First-principles data

cubic LiSrIrH₆ (F-43m, #216); DFT (r2SCAN); 5d orbital population per Ir atom (occupied states) 8.2; normalized first moment of the occupied Ir 5d projected density of states about the VBM -1.02 eV; 1s orbital population per H atom (occupied states) 1.3; normalized first moment of the occupied H 1s projected density of states about the VBM -2.07 eV
cubic Rb₂NaCrCl₆ (Fm-3m, #225); r2SCAN+U+rVV10; 4p orbital population per Rb atom (occupied states) 6.0; normalized first moment of the occupied Rb 4p projected density of states about the VBM -8.58 eV; 3d orbital population per Cr atom (occupied states) 4.4; normalized first moment of the occupied Cr 3d projected density of states about the VBM -1.90 eV; 3p orbital population per Cl atom (occupied states) 5.6; normalized first moment of the occupied Cl 3p projected density of states about the VBM -1.45 eV
orthorhombic GaV₂S₄ (Imm2, #44); DFT (r2SCAN); 4s orbital population per Ga atom (occupied states) 1.7; normalized first moment of the occupied Ga 4s projected density of states about EF -4.29 eV; 4p orbital population per Ga atom (occupied states) 1.1; 3d orbital population per V atom (occupied states) 3.9; normalized first moment of the occupied V 3d projected density of states about EF -2.58 eV; 3p orbital population per S atom (occupied states) 4.5
monoclinic Sc₆SnSe₃S₂ (C2/m, #12); DFT (r2SCAN); 3d orbital population per Sc atom (occupied states) 1.9; normalized first moment of the occupied Sc 3d projected density of states about EF -3.08 eV; 5s orbital population per Sn atom (occupied states) 1.4; normalized first moment of the occupied Sn 5s projected density of states about EF -7.85 eV; 5p orbital population per Sn atom (occupied states) 3.3; normalized first moment of the occupied Sn 5p projected density of states about EF -2.17 eV